With LAK on r²SCAN geometries, we obtain for an O atom (neighbours In at 2.15 Å (which has 6 O), In at 2.15 Å (5 O), In at 2.21 Å (6 O), In at 2.38 Å (4 O); 3.65 Å from the defect) at an O vacancy holding one H (charge 0; as H on metal; the missing O was bonded to 2 In and 2 Zn; nearest metals Zn at 1.9 Å, In at 2.3 Å, In at 2.3 Å, Zn at 2.5 Å and Zn at 3.1 Å) in a-In–Ga–Zn–O with cation ratio In:Ga:Zn = 3:1:1 (remark: a learned potential made the glass; it may ionize in a larger cell; this form is never the stable one in HSE06) a spin-up minus spin-down s-electron count in the atomic PAW sphere of 0.005 electrons and a p component of the local spin magnetization in the PAW sphere of 0.029 electrons.

Calculations on a Sn atom (in C6H18N3Sn; bonded to 3 N, and to 3 Cu of the surface) of reacted Sn(NMe2)4 (split into C6H18N3Sn (on Cu) and C2H6N (on Cu)) on bare Cu(111) (coverage 0.67 per nm²) with PBEsol ΔSCF on r²SCAN+rVV10 geometries (remark: not checked against measurements; other products may be lower) yield a core-level Sn 3d5/2 binding-energy shift (relative to Sn bonded to 4 N in gaseous Sn(NMe2)4, after adding the adsorbate-free surface's work function) of -1.09 eV.

Calculations on an O atom (bonded to 2 In and 2 Zn; to 1 In and 3 Zn without the defect; 2.48 Å from the defect) at an O vacancy (charge 0; the missing O was bonded to 1 In and 3 Zn; nearest metals Zn at 1.7 Å, Zn at 1.8 Å, In at 2.2 Å, Zn at 2.7 Å and In at 3.0 Å) in amorphous In-Zn oxide (In:Zn = 1:2) with DFT (r2SCAN) (remark: such values missed their lab check; a learned potential made the glass; it may ionize in a larger cell; includes a lasting rearrangement of the glass) yield a C_Q(¹⁷O) of -1.10 MHz and an asymmetry η_Q of the quadrupole coupling tensor of 0.24.

With PW6B95-D3(BJ)//ωB97X-D3(BJ), we obtain for the reactant complex of the gas-phase oxidative addition Ru(CO)4 + PH3 → RuH(PH2)(CO)4 (singlet) (remark: not checked against measurements) a ΔH(298 K) relative to separated reactants of -112.7 kJ mol⁻¹.

Experimentally, SiC (3C, F-43m) has a defect level above the valence band of 343 meV, or 0.343 eV (for Ga, 4 K, acceptor, photoluminescence) and a defect level above the valence band of 343 meV (single crystal, for Ga, acceptor, cubic site, photoluminescence). With HISS, we obtain for a Ga-for-Si substitution (Ga_{Si}) in beta-silicon carbide (net spin moment: 1 μB for charge 0, 0 μB for charge -1) (remark: this method missed its lab check) an acceptor level (0/-) above E_v of 0.47 eV and an acceptor level (0/-) below E_c of 2.28 eV.

Calculations on a Zn atom (bonded to 4 O; 2.74 Å from the defect) at interstitial H (charge -1; as a hydroxyl; nearest metals Zn at 2.3 Å, Zn at 2.4 Å, Zn at 2.5 Å, Ga at 2.5 Å and Zn at 2.7 Å) in amorphous gallium-zinc oxide (1:5 Ga:Zn) with DFT (r2SCAN) (remark: such values missed their lab check; a learned potential made the glass; metals trap two of the electrons, and in HSE06 such forms are almost never as stable as charge +1; includes a lasting rearrangement of the glass) yield a zinc-67 quadrupolar coupling C_Q of 16.2 MHz and an asymmetry η_Q of the quadrupole coupling tensor of 0.83.

Calculations on a defect pair of a Zr-for-La substitution and the H interstitial (Zr_{La}–H_{i}) in hexagonal lanthanum oxide in P-3m1, No. 164 (charge +1, spin 1/2, about C1 symmetry, nucleus: La with 7 O at 2.34 to 2.84 Å, 4.78 Å from the atom with the most spin) with r²SCAN on HSE06 geometries (remark: hardly checked against measurements for such a metal; this charge is never the stable one; the isotropic part lacks core polarization) yield an isotropic hyperfine constant a_iso of ¹³⁹La of 40.6 MHz and a lanthanum-139 axial hyperfine parameter b (with A∥ = a + 2b) of -0.70 MHz.

Calculations on the reaction La-O-H* + ZnEt2 → La-O-ZnEt* + C2H6 (next cycle's ligand exchange; following O-H* + LaCp3 → O-La(C5H5)2* + CpH and then O-La(C5H5)2* + H2O → O-La(C5H5)(OH)* + CpH and then O-La(C5H5)(OH)* + H2O → O-La(OH)2* + CpH; the grafted La is bonded to two O and two OH of the surface) on (101) face of α-cristobalite (SiO2) bearing 4.9 single silanols (≡Si–OH) per square nanometre (simulation box cross-sectional area: 1.63 nm2) with HSE06-D3(BJ)//r²SCAN+rVV10 (remark: the starting surface has a lower form) yield a calculated E_LUMO − E_HOMO of the thin slab before the step (surface states counted) of 6.73 eV, a position of the slab's highest filled level on the vacuum scale prior to the reaction step of -7.96 eV, an energy of the slab's lowest unoccupied state relative to the vacuum level before reaction of -1.23 eV, a calculated thin-slab band gap including surface states at the transition state of 4.96 eV, a calculated thin-slab band gap including surface states after the reaction and removal of any gaseous product of 5.17 eV and a slab HOMO energy vs. vacuum after reaction (any gas-phase product removed) of -6.35 eV.